First-principles data

[r²SCAN+rVV10] KCaHoBr₆ in P3̄1c, trigonal: distance between the nearest holmium and bromine atoms = 2.78 Å, distance between the nearest calcium and bromine atoms = 2.88 Å, distance between the nearest potassium and bromine atoms = 3.23 Å
[r²SCAN+U] Ca₂NiTiO₆ in R3̄, rhombohedral: distance between the nearest nickel and oxygen atoms = 1.86 Å, distance between the nearest titanium and oxygen atoms = 1.94 Å, distance between the nearest calcium and oxygen atoms = 2.34 Å
[r²SCAN] Fe4RhAl5 in Pmmm: distance between the nearest iron and aluminum atoms = 2.48 Å, distance between the nearest rhodium and aluminum atoms = 2.59 Å
[r²SCAN] Li4BaAs2 in R-3m: distance between the nearest lithium and arsenic atoms = 2.60 Å, distance between the nearest barium and arsenic atoms = 3.44 Å
[r²SCAN] Ca₄GaBi in C2/c, monoclinic: distance between the nearest calcium and gallium atoms = 3.07 Å, distance between the nearest calcium and bismuth atoms = 3.30 Å
[r²SCAN] MgAu₂ZnAl in P3m1, trigonal: distance between the nearest gold and aluminum atoms = 2.51 Å, distance between the nearest gold and zinc atoms = 2.53 Å, distance between the nearest magnesium and gold atoms = 2.70 Å
[r²SCAN+rVV10] ZrTe2 in R-3m: distance between the nearest zirconium and tellurium atoms = 2.91 Å
[r²SCAN] Ca₉B₂C₄Cl₈ in Cmcm, orthorhombic: distance between the nearest boron and carbon atoms = 1.45 Å, distance between the nearest calcium and boron atoms = 2.46 Å, distance between the nearest calcium and carbon atoms = 2.47 Å, distance between the nearest calcium and chlorine atoms = 2.72 Å
[r²SCAN] CaMg₁₁Pd in C2/m, monoclinic: distance between the nearest magnesium and palladium atoms = 2.81 Å, smallest magnesium–magnesium separation d_min = 2.86 Å, distance between the nearest calcium and magnesium atoms = 3.56 Å
[r²SCAN] Ba8Ag2Ge in Cm: distance between the nearest barium and germanium atoms = 3.34 Å, distance between the nearest barium and silver atoms = 3.35 Å
[r²SCAN+rVV10] PbTcO₄Cl in C2/m, monoclinic: distance between the nearest technetium and oxygen atoms = 1.70 Å, distance between the nearest lead and oxygen atoms = 2.52 Å, distance between the nearest lead and chlorine atoms = 2.72 Å
[r²SCAN] DyNi₄As₂ in P4₂/mnm, tetragonal: distance between the nearest nickel and arsenic atoms = 2.38 Å, distance between the nearest dysprosium and arsenic atoms = 2.87 Å
[r²SCAN+U] corundum-type Co₂O₃: distance between the nearest cobalt and oxygen atoms = 1.89 Å
[r²SCAN+rVV10] Cs₂CdCl₃F in Immm, orthorhombic: distance between the nearest cadmium and fluorine atoms = 2.26 Å, distance between the nearest cadmium and chlorine atoms = 2.62 Å, distance between the nearest cesium and chlorine atoms = 3.36 Å
[r²SCAN+rVV10] Cd2Sb3I in C2/c: distance between the nearest cadmium and antimony atoms = 2.80 Å, distance between the nearest cadmium and iodine atoms = 2.97 Å
[r²SCAN] NiCu₅Zn₂ in Pbam, orthorhombic: distance between the nearest nickel and zinc atoms = 2.50 Å, distance between the nearest copper and zinc atoms = 2.52 Å, smallest copper–copper separation d_min = 2.53 Å